First-principles data

We ran r2SCAN+U+rVV10 on CaMnBr4 (Fdd2) and found that its largest altermagnetic splitting between spin-up and spin-down bands is 0.19 eV, its mean altermagnetic band splitting is 0.032 eV and its stabilization energy of the best altermagnetic state over the best non-altermagnetic state is 2.2 meV per magnetic atom.
When Na4FeO3 (Cc) is calculated with r2SCAN, the largest altermagnetic splitting between spin-up and spin-down bands is 0.23 eV, the mean altermagnetic band splitting is 0.038 eV and the stabilization energy of the best altermagnetic state over the best non-altermagnetic state is -0.1 meV per magnetic atom.